Simulation summary

NiCa2Si in R3m by r²SCAN+DMFT at 600 K with a fixed double counting, paramagnetic => paramagnet's gap by DMFT 0.0 eV, mass enhancement by DMFT 1.06, instantaneous local moment by DMFT 0.908 μB, lasting local moment by DMFT 0.03 μB
MnSrN2 in Pbca, double counting: following, bands: pbesol, kelvin: 600 by PBEsol+DMFT at 600 K, paramagnetic => paramagnet's gap by DMFT 0.0 eV, paramagnet's largest lasting local moment along one axis by DMFT 2.81 μB, largest instantaneous local moment along one axis by DMFT 3.20 μB
NiFeSi in Pnma, double counting: fixed, bands: r2scan, kelvin: 600 by r²SCAN+DMFT at 600 K with a fixed double counting, paramagnetic => paramagnet's gap by DMFT 0.0 eV, paramagnet's largest lasting local moment along one axis by DMFT 0.73 μB, largest instantaneous local moment along one axis by DMFT 1.82 μB
Co2Mn in P-3m1 by r²SCAN+DMFT at 600 K with a fixed double counting, paramagnetic => paramagnet's gap by DMFT 0.0 eV, largest instantaneous local moment along one axis by DMFT 3.27 μB
HfNi4P2 in P42/mnm by PBEsol+DMFT at 600 K with a fixed double counting, paramagnetic => paramagnet's gap by DMFT 0.0 eV, mass enhancement by DMFT 1.30, electronic heat capacity coefficient γ by DMFT, per formula unit 18.4 mJ/(mol K²), largest instantaneous local moment along one axis by DMFT 0.99 μB, paramagnet's largest lasting local moment along one axis by DMFT 0.07 μB
Ga2Ta5C3 in R-3m by r²SCAN+DMFT at 600 K with a fixed double counting, paramagnetic => paramagnet's gap by DMFT 0.0 eV, mass enhancement by DMFT 1.06, electronic heat capacity coefficient γ by DMFT, per formula unit 5.3 mJ/(mol K²), largest instantaneous local moment along one axis by DMFT 1.65 μB, paramagnet's largest lasting local moment along one axis by DMFT 0.07 μB
ZnCo2Si in Fm-3m, double counting: fixed, bands: pbesol, kelvin: 600 by PBEsol+DMFT at 600 K with a fixed double counting, paramagnetic => paramagnet's gap by DMFT 0.0 eV, mass enhancement by DMFT 1.46, electronic heat capacity coefficient γ by DMFT, per formula unit 7.0 mJ/(mol K²), paramagnet's largest lasting local moment along one axis by DMFT 0.19 μB, largest instantaneous local moment along one axis by DMFT 1.33 μB
RuCdBa2O6 in Fm-3m, u: 8.1, double counting: following, bands: pbesol, kelvin: 600 by PBEsol+DMFT at 600 K with U = 8.1 eV, paramagnetic => paramagnet's gap by DMFT 0.0 eV, mass enhancement by DMFT 2.28, electronic heat capacity coefficient γ by DMFT, per formula unit 64.9 mJ/(mol K²), paramagnet's largest lasting local moment along one axis by DMFT 1.51 μB, largest instantaneous local moment along one axis by DMFT 2.148 μB
Cr3GaS6 in P3m1 by PBEsol+DMFT at 600 K with a fixed double counting, paramagnetic => paramagnet's gap by DMFT 0.7 eV, largest instantaneous local moment along one axis by DMFT 3.32 μB, paramagnet's largest lasting local moment along one axis by DMFT 3.10 μB
Ga9Ni13 in C2/m by PBEsol+DMFT at 600 K with a fixed double counting, paramagnetic => paramagnet's gap by DMFT 0.0 eV, mass enhancement by DMFT 1.34, electronic heat capacity coefficient γ by DMFT, per formula unit 30.8 mJ/(mol K²), largest instantaneous local moment along one axis by DMFT 1.01 μB, paramagnet's largest lasting local moment along one axis by DMFT 0.10 μB
CuCo2Fe8 in C2/m, double counting: fixed, bands: pbesol, kelvin: 600 by PBEsol+DMFT at 600 K with a fixed double counting, paramagnetic => paramagnet's gap by DMFT 0.0 eV, paramagnet's largest lasting local moment along one axis by DMFT 2.10 μB, largest instantaneous local moment along one axis by DMFT 2.49 μB
PtFe4 in I4/m by PBEsol+DMFT at 600 K with a fixed double counting, paramagnetic => paramagnet's gap by DMFT 0.0 eV, largest instantaneous local moment along one axis by DMFT 2.60 μB, paramagnet's largest lasting local moment along one axis by DMFT 2.24 μB
PtCa2Si2 in C2/m, u: 3.0, double counting: fixed, bands: r2scan, kelvin: 600 by r²SCAN+DMFT at 600 K with U = 3 eV and a fixed double counting, paramagnetic => paramagnet's gap by DMFT 0.0 eV, mass enhancement by DMFT 1.00, electronic heat capacity coefficient γ by DMFT, per formula unit 3.9 mJ/(mol K²), paramagnet's largest lasting local moment along one axis by DMFT 0.00 μB, largest instantaneous local moment along one axis by DMFT 0.82 μB
CrBaN2 in I-42d, double counting: following, bands: r2scan, kelvin: 600 by r²SCAN+DMFT at 600 K, paramagnetic => paramagnet's gap by DMFT 0.0 eV, lasting local moment by DMFT 0.92 μB, instantaneous local moment by DMFT 2.013 μB
Pt3Co13 in Amm2, double counting: fixed, kelvin: 600 by r²SCAN+DMFT at 600 K with a fixed double counting, paramagnetic => paramagnet's gap by DMFT 0.0 eV
Gd2CoSn4 in Amm2 by r²SCAN+DMFT at 600 K with a fixed double counting, paramagnetic => paramagnet's gap by DMFT 0.0 eV, mass enhancement by DMFT 1.18, electronic heat capacity coefficient γ by DMFT, per formula unit 9.7 mJ/(mol K²), largest instantaneous local moment along one axis by DMFT 1.37 μB, paramagnet's largest lasting local moment along one axis by DMFT 0.20 μB